DFT results

Crystal	Space group	System	Theory	Remark	Result
MoFr$_2$OI$_5$	No. 107	-	HSE06	not the ground state	lattice constant a 8.359 Å; lattice constant c 11.72 Å; density 4.837 g/cm³; mean distance to the nearest neighbour 2.862 Å; shortest distance from Fr to its first shell of neighbours 4.159 Å; longest distance from Fr to its first shell of neighbours 4.305 Å
TiZr$_2$HfO$_8$	No. 121	-	r²SCAN	-	calculated smallest direct gap 4.064 eV
Al$_2$In$_2$P$_3$Sb	No. 8	-	SevenNet-l3i5 (machine-learned potential)	-	volume 25.7 Å³ per atom
Hf2SnPtSe8	P2/m	+1.2% uniaxial strain along [100]	r2SCAN+D3(BJ)	without LO-TO splitting	highest zone-center phonon 243 cm⁻¹